Q: What does hybrid DFT (HSE06) give for a (10-10)-oriented surface of trigonal Au2Cu3InSn6 [P-3m1] (film 3.7 angstroms in thickness)?
A: The calculated band gap E_g is 0.00 eV.

Q: What does hybrid DFT (HSE06) give for trigonal AlB2As2Sb [P3m1]?
A: The calculated band gap E_g is 1.01 eV.

Task: estimate the DFT (r2SCAN) result for a (111)-oriented surface of cubic Y6Al2N [Fm-3m] (film 11.0 angstroms in thickness).
Answer: calculated band gap E_g 0.00 eV

Task: estimate the hybrid DFT (HSE06) result for Mg2GeSi2O8 [C2/m].
Answer: calculated band gap E_g 5.26 eV

Task: estimate the LDA (VWN) result for tetragonal Y3Cu [P4/mmm].
Answer: calculated band gap E_g 0.00 eV

Q: What does BEEF-vdW give for NiPtCu6 [P4/mmm]?
A: The calculated band gap E_g is 0.00 eV.

Task: estimate the GW (G₀W₀@r²SCAN) result for Li2MnBr2Cl2 [Pmm2].
Answer: calculated band gap E_g 5.78 eV

Task: estimate the HISS result for monoclinic BaPdO3 [C2/m].
Answer: calculated band gap E_g 4.18 eV

Task: estimate the HISS result for the (100) surface of B2NP [P-4m2] (10.1 Å film).
Answer: calculated band gap E_g 1.20 eV

Q: What does hybrid DFT (HSE06) give for trigonal RbPbTlBr6 [P312]?
A: The calculated band gap E_g is 2.36 eV.

Q: What does r²SCAN+rVV10 give for 2H-SnS2 [P-3m1]?
A: The calculated band gap E_g is 1.73 eV.
When it is measured, the band gap is 2.2 eV (n-type).

Q: What does DFT (LDA) give for a (110)-oriented surface of monoclinic CaBiO2Cl [P21/m] (film 10.2 angstroms in thickness)?
A: The calculated band gap E_g is 3.13 eV.

Task: estimate the hybrid DFT (HSE06) result for a (110)-oriented film of BaPdTe (approximately 11 Å thick, indexed in the unit cell of the ordered structure).
Answer: calculated band gap E_g 1.11 eV

Task: estimate the DFT (r2SCAN) result for a (100)-oriented surface of tetragonal Ti2Pd2Ag [P4/mbm] (film 11.1 angstroms in thickness).
Answer: calculated band gap E_g 0.00 eV

Q: What does hybrid DFT (HSE06) give for a (110)-oriented surface of tetragonal Nb2VAu [P4/mmm] (film 11.4 angstroms in thickness)?
A: The calculated band gap E_g is 0.00 eV.

Q: What does DFT-PBEsol give for the (110) surface of La3Ni3Ge2 [Cmcm] (7.8 Å film)?
A: The calculated band gap E_g is 0.00 eV.